First-principles data

With MACE-MPA-0 (machine-learned potential), we obtain for ZnGa2SnO6 in #146 an elastic stiffness constant C44 of 53.04 GPa, a ν_VRH of 0.331, a longitudinal sound velocity vl (polycrystalline) of 6.384 km/s, a transverse sound velocity vt of the polycrystalline aggregate of 3.207 km/s and a θD from elastic constants of 483.2 K.

With rev-vdW-DF2, we obtain for HfZrMoSe6 in #149 a DOS near EF (about ±0.2 eV) of 0.576 states/eV per atom, a DOS spin polarization near EF of 21.05 % and a largest local spin magnetic moment μ_spin of 0.934 μ_B.